DFT results

[DFT-r2SCAN] one fluorine atom introduced into the amorphous WN structure, energetically preferred site, mean of the cells (remark: a learned potential made the glass): distance from F to the nearest host atom = 2.08 Å, coordination number of F = 4
[DFT-r2SCAN] one fluorine atom introduced into the amorphous Ta4N5 structure, mean over cells, at the highest saddle of the easiest endless path (remark: a learned potential made the glass): distance from F to the nearest host atom = 2.06 Å, coordination number of F = 4.3